Q: What does r2SCAN+rVV10 give for a HfTe$_2$ contact to 1L-PtSe$_2$?
A: The unrelaxed interfacial cleavage energy is 0.250 J m⁻², the interlayer distance is 3.53 Å, the work function Φ of the contact is 4.88 eV and the ΔE$_{vac}$ on adding the sheet is 0.0485 eV.

Task: estimate the r2SCAN+rVV10 result for monolayer Bi2Te3 on Sb(0001).
Answer: unrelaxed interfacial cleavage energy 0.406 J m⁻², interlayer distance 2.56 Å, work function Φ of the contact 4.39 eV and ΔE$_{vac}$ on adding the sheet -0.0129 eV

Task: estimate the r2SCAN+rVV10 result for a PdTe$_2$ contact to 1L-MoSSe (Se side down).
Answer: unrelaxed interfacial cleavage energy 0.290 J m⁻², interlayer distance 3.49 Å, work function Φ of the contact 4.80 eV and ΔE$_{vac}$ on adding the sheet 0.660 eV

Task: estimate the r2SCAN+rVV10 result for a HfTe$_2$ contact to 1L-GaS.
Answer: unrelaxed interfacial cleavage energy 0.216 J m⁻², interlayer distance 3.63 Å, work function Φ of the contact 4.87 eV and ΔE$_{vac}$ on adding the sheet -0.0602 eV